ScTi$_2$Si$_2$ [P4/mbm] by PET-MAD-S 1.6 (machine-learned potential) -> bulk modulus K 115 GPa
Ag8TeSe3 [P1] by PET-OMAD-S+D3(BJ) (machine-learned potential) (remark: doubtful: it relaxed to a cell whose proportions differ from the given one's by over 8%) -> bulk modulus K 85 GPa
Be$_2$SnGeAs$_4$ [I$\bar{4}$] by PET-OMat-S (machine-learned potential) -> bulk modulus K 63 GPa
GeSi3C3Sn [Cm] by PET-OMat-S (machine-learned potential) -> bulk modulus K 141 GPa
ordered Zr$_{0.5}$Ti$_{0.5}$C [Pmmn] by HSE -> bulk modulus K 251 GPa
TiCoSb [P4/nmm] by GGA-PBEsol -> bulk modulus K 145 GPa
YScCTe [P$\bar{6}$m2] by HSE -> bulk modulus K 100 GPa
LaCoNiB$_2$ [I$\bar{4}$m2] by GGA-PBEsol -> bulk modulus K 144 GPa
ordered HgS$_{0.8}$Se$_{0.2}$ [Imm2] by PET-OMat-S (machine-learned potential) -> bulk modulus K 47 GPa
Ga$_2$SbSe$_4$ [I4/m] by HSE -> bulk modulus K 17 GPa
MgBe$_2$Se$_3$ [Cc] by GGA-PBEsol -> bulk modulus K 66 GPa
Mg$_2$ScAg [P4mm] by PET-OMat-S (machine-learned potential) -> bulk modulus K 52 GPa
ordered Zr$_{0.25}$Ti$_{0.75}$S$_2$ [R$\bar{3}$m] by r²SCAN -> bulk modulus K 51 GPa
Li$_2$CdSnSeSTe$_2$ [Cm] by GGA-PBEsol -> bulk modulus K 31 GPa
MgAg2SiSSe3 [Cm] by MACE-MPA-0 (machine-learned potential) -> bulk modulus K 48 GPa
Ti2V2C3N [Cmmm] by PET-MAD-S 1.6 (machine-learned potential) -> bulk modulus K 230 GPa
B$_4$PAsSb$_2$ [R3m] by GGA-PBEsol -> bulk modulus K 124 GPa
VNiIrPt [Pmmm] by GGA-PBEsol -> bulk modulus K 287 GPa
Sc2CoRu2Ir [C2/m] by GGA-PBEsol -> bulk modulus K 206 GPa
Zr2PtRuSi2 [Pmn21] by r²SCAN -> bulk modulus K 198 GPa
In3GaSbAs3 [Amm2] by PET-OMat-S (machine-learned potential) -> bulk modulus K 47 GPa
Y2TiNbGe2 [P-4m2] by PET-OMat-S (machine-learned potential) -> bulk modulus K 86 GPa
KNaLiAs [R3m] by MACE-MPA-0 (machine-learned potential) -> bulk modulus K 15 GPa
AgAl$_3$As$_2$Se$_2$ [P$\bar{4}$m2] by GGA-PBEsol -> bulk modulus K 66 GPa